compound  space group  functional  remark  result
Sn2NiF6  C2/c  r2SCAN+U  elastically unstable  elastic modulus c11 63.8 GPa; elastic modulus c12 27.2 GPa; elastic modulus c13 16.8 GPa; elastic modulus c22 75.5 GPa; elastic modulus c23 24.7 GPa; elastic modulus c33 41.6 GPa
Ga2Nb3TiN2  P3m1  r2SCAN  -  real part ε_1 of the complex permittivity for 633 nm light 8.9; imaginary dielectric function ε_2(633 nm) 27